Computed values

When Cd4BeS5 (I-4) is calculated with r2SCAN, the CBM effective mass is 0.20 mₑ.
When Ruddlesden-Popper strontium orthotitanate is calculated with r2SCAN, the CBM effective mass is 0.68 mₑ.
We ran r2SCAN on monoclinic AuCrGeS$_4$ (P2/m, monoclinic) and found that its CBM effective mass is 0.97 mₑ.
We ran r2SCAN+D4 on Si2IBr (P3m1) and found that its CBM effective mass is 0.32 mₑ.
We ran r2SCAN+rVV10 on ZrGeTe4 (Cmc21) and found that its CBM effective mass is 0.41 mₑ.
When trigonal Sc$_2$CBr$_2$ (P$\bar{3}$m1, trigonal) is calculated with r2SCAN+rVV10, the CBM effective mass is 0.62 mₑ.
When rhombohedral AlTe$_6$I$_3$ (R$\bar{3}$c, rhombohedral) is calculated with r2SCAN+D4, the CBM effective mass is 0.58 mₑ.
We ran r2SCAN on triclinic HgPSeS$_2$ (P$\bar{1}$, triclinic) and found that its CBM effective mass is 0.48 mₑ.
When LiSrAs (Pnma) is calculated with r2SCAN, the CBM effective mass is 0.50 mₑ.
We ran r2SCAN+rVV10 on Zn2ZrO4 (R-3m) and found that its CBM effective mass is 0.46 mₑ.
We ran r2SCAN on hexagonal tungsten disulphide (P6$_3$/mmc, hexagonal) and found that its CBM effective mass is 0.48 mₑ.
When orthorhombic CuHgAlS$_3$ (copper mercury aluminum sulfide) (Pmm2, orthorhombic) is calculated with r2SCAN, the CBM effective mass is 0.16 mₑ.
When orthorhombic Sc$_2$Se$_2$BrCl (Pmm2, orthorhombic) is calculated with r2SCAN, the CBM effective mass is 1.37 mₑ.
When tetragonal cesium calcium iodide (I4/mcm, tetragonal) is calculated with r2SCAN+rVV10, the CBM effective mass is 0.85 mₑ.
When monoclinic Ba$_2$Pb(BO$_3$)$_2$ (C2/m, monoclinic) is calculated with r2SCAN, the CBM effective mass is 0.89 mₑ.
We ran r2SCAN on tetragonal CuGaSi$_2$As$_4$ (I$\bar{4}$, tetragonal) and found that its CBM effective mass is 0.17 mₑ.
When SrMg2Sb2 (P-3m1) is calculated with r2SCAN, the CBM effective mass is 0.33 mₑ.
We ran r2SCAN on alpha-tungsten(VI) oxide (P4/nmm, tetragonal) and found that its CBM effective mass is 0.29 mₑ. As measured, WO3 (P21/c) has an electron mass of 0.9 m_e (298 K, approximate value).
We ran r2SCAN+rVV10 on orthorhombic TlGaS$_3$ (thallium gallium sulfide) (Cmc2$_1$, orthorhombic) and found that its CBM effective mass is 0.21 mₑ.
When InS (P4122) is calculated with r2SCAN+rVV10, the CBM effective mass is 0.33 mₑ. Experimentally, InS (orthorhombic, Pnnm) has an electron mass of 0.4 m_e.
We ran r2SCAN on orthorhombic cadmium tetraiodomercurate (Pban, orthorhombic) and found that its CBM effective mass is 0.28 mₑ.
When triclinic Ge$_2$SiH (P1, triclinic) is calculated with r2SCAN+rVV10, the CBM effective mass is 0.20 mₑ.
We ran r2SCAN+rVV10 on Na2SrSbH (I4/mcm) and found that its CBM effective mass is 0.43 mₑ.
We ran r2SCAN+rVV10 on orthorhombic K$_2$ZnO$_2$ (potassium zinc oxide) (Ibam, orthorhombic) and found that its CBM effective mass is 0.39 mₑ.